[r²SCAN] CdC₄O₄ (I4/mcm, no. 140): cell volume per atom = 11 Å³ per atom
[r²SCAN] Sr3AlO (Pm-3m): cell volume per atom = 28 Å³ per atom